Computed values

caesium tribromide(11-20) in #166, 12.8 Å film; DFT (LDA); ionization potential: 6.48 eV
NiCuIn4(101) in #123, 10.7 Å film; DFT-HSE06 (remark: doubtful: it includes the strain energy of another functional's geometry); surface energy: 0.91 J/m2
ordered Mg0.5Hg0.5Se in #11, H_i^0, 32-atom cell, from the pure elements; optB88-vdW (remark: doubtful: it includes the strain energy of another functional's geometry); formation energy: 1.37 eV
FeOCl-type zirconium chloronitride, 2D form, 3 layers; DFT (LDA); electron affinity: 4.96 eV